Calculated properties

* amorphous Al2O3 with 7.2 OH/nm², reaction C6H15OSi* + H2 → C6H16OSi + H* at a full inhibitor layer of butyl(dimethylamino)dimethylsilane (bound by SiMe2(nBu)(NMe2) + H* → SiC6H15* + C2H7N; 2.7 per nm²), 1.11 nm² cell: optB88-vdW//r²SCAN+rVV10 (remark: r2SCAN+rVV10 missed its lab check on layers' densities and losses; one patch of a glass that a learned potential made; the slab has a lower form) activation barrier (from the adsorbed state) 1.93 eV, transition-state energy (relative to the separated reactants) 1.85 eV, reaction energy (from the separated reactants to the adsorbed products) 1.81 eV, reaction energy (from the separated reactants to the separated products) 2.49 eV, desorption energy of the gaseous product 0.68 eV
* bare Cu(100), reaction [C4H9S]* + Ru(EtCp)2 → EtCp* + [C4H9S]Ru(EtCp) (Ru(EtCp)2 = bis(ethylcyclopentadienyl)ruthenium) at a full inhibitor layer of butanethiol (bound by BuSH → C4H9S* + ½ H2; 5.9 per nm²), less one molecule per cell,, 1.01 nm² cell: rev-vdW-DF2//r²SCAN+rVV10 (remark: not checked against measurements; a higher saddle may lie on the way; an inhibitor lifts off the surface, over an unknown barrier; crowded by its periodic images; from a constrained structure, not a true saddle; includes a rearrangement of the surface; the reference layer relaxed to a lower form; the top may be a constrained point on the way into the layer) activation barrier (from the adsorbed state) 3.48 eV
* amorphous WO3 with 4.1 OH per nm² (a model of tungsten's native oxide), carrying the product of O-H* + Ru(dmbd)(CO)3 → O-Ru(CO)3(dmbd·H)*, reaction Ru(CO)3(dmbd·H)* + H2 → Ru(CO)2(dmbd·H)(H2)* + CO, 1.46 nm² cell: rev-vdW-DF2//r²SCAN+rVV10 (remark: not checked against measurements; one patch of a glass that a learned potential made; the ligand could probably leave far faster unaided; the saddle may be that of another motion) activation barrier (from the adsorbed state) 1.40 eV, transition-state energy (relative to the separated reactants) 1.28 eV
* Mo(110) with a (2×1) overlayer of 0.5 ML O in threefold hollow sites, reaction C4H9S* → C4H8 + S* + H* at a full inhibitor layer of butanethiol (bound by BuSH → C4H9S* + ½ H2; 5.0 per nm²), 1.82 nm² cell: rev-vdW-DF2//r²SCAN+rVV10 (remark: r2SCAN+rVV10 missed its lab check on layers' densities and losses) activation barrier 1.32 eV, reaction energy (to the adsorbed products) 0.32 eV, reaction energy (to the separated products) 0.98 eV, desorption energy of the gaseous product 0.66 eV
* aminated monoclinic HfO2(001) with 3.8 × 10¹⁴ cm⁻² bridging NH2 and 3.8 × 10¹⁴ cm⁻² bridging OH, reaction MoCl5 → MoCl4* + Cl*, 1.06 nm² cell: rev-vdW-DF2//r²SCAN+rVV10 (remark: r2SCAN+rVV10 missed its lab check on barriers; a higher saddle may lie on the way; an unconfirmed saddle; the adsorbed molecule has a nearly broken bond; the saddle may be that of another motion; the slab has a lower form) activation barrier (from the adsorbed state) 0.11 eV
* clean (110) facet of W, reaction [C2H3O2]* + WF6 → F* + [C2H3O2]WF5* at a full inhibitor layer of acetic acid (bound by AcOH → C2H3O2* + ½ H2; 7.4 per nm²), less one molecule per cell,, 1.48 nm² cell: optB88-vdW//r²SCAN+rVV10 (remark: not checked against measurements; a higher saddle may lie on the way; an unconfirmed saddle; the adsorbed precursor is ionized, so this holds only at about one per cell) activation barrier (from the adsorbed state) 2.91 eV
* Si3N4 (amorphous, 4.3 F and 4.3 NH per nm² of surface), reaction N-H* + Hf(OtBu)4 → N-Hf(OtBu)3* + tBuOH (Hf(OtBu)4 = tetrakis(tert-butoxo)hafnium), 1.16 nm² cell: ωB97M-V//r²SCAN+rVV10 (remark: r2SCAN+rVV10 missed its lab check on barriers; crowded by its periodic images; its edge-sharing tetrahedra may be unusually reactive; one patch of a glass that a learned potential made; the slab has a lower form) activation barrier (from the adsorbed state) 0.71 eV, transition-state energy (relative to the separated reactants) -0.70 eV
* clean (111) facet of Pt, reaction C2H3O2* + H2 → AcOH + H* at a full inhibitor layer of acetic acid (bound by AcOH → C2H3O2* + ½ H2; 7.2 per nm²), 1.67 nm² cell: rev-vdW-DF2//r²SCAN+rVV10 (remark: r2SCAN+rVV10 missed its lab check on layers' densities and losses; a bond of the adsorbed molecule is much longer than in the gas) activation barrier (from the adsorbed state) 0.18 eV
* bare TiN(100) slab, reaction LaCp3 → C15H14La* + H* (by C-H scission, on the surface's metal atoms; LaCp3 = tris(cyclopentadienyl)lanthanum), 1.16 nm² cell: optB88-vdW//r²SCAN+rVV10 (remark: r2SCAN+rVV10 missed its lab check on barriers) activation barrier (from the adsorbed state) 1.21 eV, transition-state energy (relative to the separated reactants) -0.09 eV
* methylated amorphous SiO2 (a model of SiOCH), with 2.8 Si-CH3 and 1.4 OH per nm², reaction [C2H3O2]* + Ru(acac)2(CO)2 → [C2H3O2]Ru(acac)2(CO)* + CO (Ru(acac)2(CO)2 = bis(acetylacetonato)dicarbonylruthenium) at a full inhibitor layer of acetic acid (bound by AcOH + OH* → C2H3O2* + H2O; 0.7 per nm²), 1.45 nm² cell: rev-vdW-DF2//r²SCAN+rVV10 (remark: not checked against measurements; crowded by its periodic images; one patch of a glass that a learned potential made; the slab may have a lower form) activation barrier (from the adsorbed state) 2.93 eV
* Si(100)-2×1:Cl, with a single Cl on every dimer atom, reaction Hf(MeCp)2Me(OMe) → HfC13H17O(Cl)* + CH3* (in which the surface's Si-Cl bond parts, with what it took from the surface in brackets; Hf(MeCp)2Me(OMe) = methoxo(methyl)bis(methylcyclopentadienyl)hafnium), 1.18 nm² cell: HSE06-D3(BJ)//r²SCAN+rVV10 (remark: r2SCAN+rVV10 missed its lab check on barriers) activation barrier (from the adsorbed state) 1.81 eV, transition-state energy (relative to the separated reactants) 1.12 eV
* non-crystalline TiO2 with 4.1 OH groups per square nanometre and Mo(=NtBu)2(NMe2) grafted onto O by dimethylamine elimination between Mo(=NtBu)2(NMe2)2 and a surface O-H group, reaction Mo(NtBu)2(NMe2)* + H2 → MoH(NtBu)(NHtBu)(NMe2)* (with further changes of bonds), 1.46 nm² cell: rev-vdW-DF2//r²SCAN+rVV10 (remark: not checked against measurements; one patch of a glass that a learned potential made; other bonds change too; the precursor's own reaction is doubtful) activation barrier (from the adsorbed state) 0.68 eV, transition-state energy (relative to the separated reactants) 0.57 eV, reaction energy (from the separated reactants to the adsorbed products, with the surface annealed) -0.79 eV
* AlN(0001), with NH2 on three in four of the top Al atoms and NH3 on the rest, carrying the product of Ru(PhEt)(Et-chd) → Ru(PhEt)* + Et-chd, reaction Ru(PhEt)* + H2 → Ru(H2)* + PhEt (with the co-reactant's H-H bond parted), 1.00 nm² cell: rev-vdW-DF2//r²SCAN+rVV10 (remark: not checked against measurements; a higher saddle may lie on the way; a lower path may exist; includes a rearrangement of the surface; the polar slab has an unscreened field; the precursor's own reaction is doubtful) activation barrier (from the adsorbed state) 0.95 eV
* bare C54-TiSi2(001), reaction C6H6N* + H2O → aniline + OH* at a full inhibitor layer of aniline (bound by aniline → C6H6N* + H*; 4.5 per nm²), 1.57 nm² cell: r²SCAN+rVV10 (remark: this method missed its lab check on layers' densities and losses; a higher saddle may lie on the way; a lower path may exist; the saddle may be that of another motion; the slab has a lower form) activation barrier (from the adsorbed state) 0.97 eV, transition-state energy (relative to the separated reactants) 0.04 eV
* uncovered cubic TaN(100) in a distorted form, reaction MoCl5 → MoCl4* + Cl* at a full inhibitor layer of pyridine (bound by pyridine → C5H4N* + ½ H2; 5.2 per nm²), 1.54 nm² cell: r²SCAN+rVV10 (remark: not checked against measurements; from a constrained structure, not a true saddle; its electronic state is in doubt; the adsorbed precursor is ionized, so this holds only at about one per cell; the ideal slab's distortion is peculiar to this cell; the reference layer relaxed to a lower form) activation barrier (from the adsorbed state) 1.23 eV
* wurtzite CoO(0001) with 5.7 bridging OH per nm² (a model of cobalt's native oxide), reaction Ru(cymene)(chd) → C16H21Ru* + H* (by C-H scission, and then H2O leaves to the gas, taking the surface's OH with it; Ru(cymene)(chd) = (1,3-cyclohexadiene)(p-cymene)ruthenium), 1.40 nm² cell: optB88-vdW//r²SCAN+rVV10 (remark: r2SCAN+rVV10 missed its lab check on barriers; a lower path may exist; this method nearly closes the oxide's gap) activation barrier (from the adsorbed state) 1.32 eV, transition-state energy (relative to the separated reactants) 0.01 eV
* pristine NiSi(010) in the Pnma setting, where b is the smallest lattice parameter, reaction MoO2Cl2 → MoOCl2* + O*, 1.13 nm² cell: r²SCAN+rVV10 (remark: this method missed its lab check on barriers; a structure isn't fully relaxed; includes a rearrangement of the surface; other bonds change too; the adsorbed molecule has a nearly broken bond; the slab has a lower form) activation barrier (from the adsorbed state) 1.53 eV
* clean (0001) facet of Co, reaction Ru(EtCp)(dmpd) → Ru(EtCp)* + dmpd* (Ru(EtCp)(dmpd) = (2,4-dimethylpentadienyl)(ethylcyclopentadienyl)ruthenium), 0.84 nm² cell: rev-vdW-DF2//r²SCAN+rVV10 (remark: r2SCAN+rVV10 missed its lab check on barriers; a lower, reacted state exists; crowded by its periodic images) activation barrier (from the adsorbed state) 0.58 eV
* hydroxylated hexagonal La2O3(0001) (10.0 OH/nm²), reaction O-H* + Ru(dmbd)(CO)3 → O-Ru(CO)3(dmbd·H)* (Ru(dmbd)(CO)3 = tricarbonyl(2,3-dimethylbutadiene)ruthenium), 1.20 nm² cell: rev-vdW-DF2//r²SCAN+rVV10 (remark: r2SCAN+rVV10 missed its lab check on barriers; a lower path may exist; other bonds change too; the slab has a lower form; the surface has many forms, and lower ones may exist) activation barrier (from the adsorbed state) 1.75 eV, transition-state energy (relative to the separated reactants) 1.11 eV
* disordered RuO2 layer on Ru(0001), with 3.8 OH per nm² (a model of ruthenium's native oxide), reaction C5H7O2* + H2 → Hacac + H* at a full inhibitor layer of acetylacetone (enol) (bound by Hacac + OH* → C5H7O2* + H2O; 2.5 per nm²), 1.57 nm² cell: optB88-vdW//r²SCAN+rVV10 (remark: r2SCAN+rVV10 missed its lab check on layers' densities and losses; its electronic state is in doubt; one patch of a glass that a learned potential made) activation barrier (from the adsorbed state) 1.34 eV, transition-state energy (relative to the separated reactants) 1.20 eV, reaction energy (from the separated reactants to the adsorbed products) 0.34 eV, reaction energy (from the separated reactants to the separated products) 1.92 eV, reaction energy (from the separated reactants to the separated products, with the surface annealed) 1.35 eV, desorption energy of the gaseous product 1.58 eV
* OH/H-terminated Si0.5Ge0.5(100) (Si-OH and Ge-H on every dimer, alternating from side to side along the row), reaction Mo(CO)6 → Mo(CO)5* + CO, 1.22 nm² cell: r²SCAN+rVV10 (remark: this method missed its lab check on barriers; one random arrangement of the alloy) activation barrier (from the adsorbed state) 1.28 eV, transition-state energy (relative to the separated reactants) 0.67 eV
* 4H-SiC(0001) surface with one OH group bonded to each topmost Si, reaction O-H* + Hf(MeCp)2Me(OMe) → O-Hf(MeCp)2(OMe)* + CH4 (Hf(MeCp)2Me(OMe) = methoxo(methyl)bis(methylcyclopentadienyl)hafnium), 0.98 nm² cell: r²SCAN+rVV10 (remark: this method missed its lab check on barriers; on the hexagonally stacked one of this polytype's two terraces; the saddle may be that of another motion) activation barrier (from the adsorbed state) 1.18 eV, transition-state energy (relative to the separated reactants) 0.35 eV
* hydroxylated wurtzite ZnO(0001), with 5.6 bridging OH per nm², reaction MoF6 → MoF5* + F*, 1.08 nm² cell: r²SCAN+rVV10 (remark: this method missed its lab check on barriers; includes a rearrangement of the surface; other bonds change too; the polar slab has an unscreened field) activation barrier (from the adsorbed state) 0.22 eV
* bare Ru(10-10), reaction MoOCl4 → MoOCl3* + Cl*, 0.92 nm² cell: r²SCAN+rVV10 (remark: this method missed its lab check on barriers; a bond of the adsorbed molecule is much longer than in the gas; other bonds change too; r2SCAN+rVV10's magnetism here may be an artefact) activation barrier (from the adsorbed state) 0.18 eV
* hydroxylated monoclinic ZrO2(-111), with 4.5 bridging OH per nm², carrying the product of O-H* + Mo(NtBu)2(NMe2)2 → O-Mo(NtBu)2(NMe2)* + HNMe2, reaction Mo(NtBu)2(NMe2)* + H2 → MoH(NtBu)2* + HNMe2, 1.33 nm² cell: ωB97M-V//r²SCAN+rVV10 (remark: not checked against measurements) activation barrier (from the adsorbed state) 1.95 eV, transition-state energy (relative to the separated reactants) 1.84 eV, reaction energy (from the separated reactants to the adsorbed products) -0.20 eV, reaction energy (from the separated reactants to the separated products) 0.80 eV, desorption energy of the gaseous product 0.99 eV
* amorphous MoO3 with 4.1 OH/nm² (model of the native oxide on Mo), reaction Hf(MeCp)2Me2 → Hf(MeCp)2Me* + Me* (Hf(MeCp)2Me2 = dimethylbis(methylcyclopentadienyl)hafnium), 1.46 nm² cell: rev-vdW-DF2//r²SCAN+rVV10 (remark: r2SCAN+rVV10 missed its lab check on barriers; from a constrained structure, not a true saddle; one patch of a glass that a learned potential made) activation barrier (from the adsorbed state) 0.82 eV, transition-state energy (relative to the separated reactants) 0.02 eV
* amorphous Ta2O5 with 4.7 OH per nm², carrying the product of O-H* + MoOF4 → O-MoOF3* + HF, reaction MoOF3* + H2 → MoHOF2* + HF, 1.27 nm² cell: rev-vdW-DF2//r²SCAN+rVV10 (remark: not checked against measurements; an unconfirmed saddle; one patch of a glass that a learned potential made; the precursor's own reaction is doubtful; the slab has a lower form) activation barrier (from the adsorbed state) 1.25 eV, transition-state energy (relative to the separated reactants) 1.19 eV